First-principles data

| compound | symmetry | case | functional | result |
|---|---|---|---|---|
| rhombohedral Mo2PbK2O8 | R-3m | on the lattice of Tl2PbMo2O8 | r²SCAN | mean NN distance 1.973 Å; average distance from the K site to its 4 nearest neighbors 2.810 Å |
| tetragonal perovskite barium metatitanate | - | +3.6% shear strain between [100] and [001] | r²SCAN | mean NN distance 2.072 Å; shortest O–X distance (X in the first shell) 1.846 Å; maximum distance from O to its first-shell neighbors 2.101 Å |
| tetragonal W3V4 | I4/mmm | +2.4% shear strain between [110] and [001] | r²SCAN | mean NN distance 2.609 Å; shortest W–X distance (X in the first shell) 2.590 Å; maximum distance from W to its first-shell neighbors 3.134 Å |
| tetragonal Zn4CdO5 | I4/mmm | +2% biaxial strain in the (001) plane, other dimensions held | HSE | mean NN distance 2.100 Å; shortest Zn–X distance (X in the first shell) 2.055 Å; maximum distance from Zn to its first-shell neighbors 2.323 Å |
| monoclinic C5H4Cl2OS2 | C2/c | on the lattice of C5H4Br2OS2 | r²SCAN+D3(BJ) | mean NN distance 1.340 Å; avg. 1NN shell distance (Cl site) 1.821 Å |
| trigonal VHfSe3Te | P3m1 | on the lattice of HfTaSe3Te | rVV10 | mean NN distance 2.657 Å; average distance from the V site to its 6 nearest neighbors 2.666 Å |
| tetragonal In2CdSc | P4/mmm | on the lattice of ScZnIn2 | r²SCAN | mean NN distance 3.054 Å; average distance from the Cd site to its 12 nearest neighbors 3.063 Å |
| tetragonal AlNi4Sc2Si3 | P-4m2 | +1.12% shear strain between [110] and [001] | r²SCAN | mean NN distance 2.378 Å; shortest Si–X distance (X in the first shell) 2.199 Å; maximum distance from Si to its first-shell neighbors 2.332 Å |